Calculated properties

Calculations on a Ga atom (bonded to 4 O; 2.96 Å from the defect) at an O vacancy holding one H (charge -1; as H on metal; the missing O was bonded to 2 Ga and 1 Zn; nearest metals Zn at 1.8 Å, Ga at 1.8 Å, Ga at 2.4 Å, Ga at 3.0 Å and Ga at 3.2 Å) in amorphous Ga-Zn oxide (Ga:Zn = 2:1) with r²SCAN (remark: not checked against measurements; a learned potential made the glass; it may ionize in a larger cell; metals trap two of the electrons; without the cell's charged background, about 0.2 eV higher per unit of positive charge; with the core hole its sign may differ) yield an initial-state gallium 1s core-electron binding energy minus its mean value in the film without defects of -0.11 eV and a Ga 1s binding energy shift in the initial-state approximation, relative to the same atom without the defect of -0.25 eV.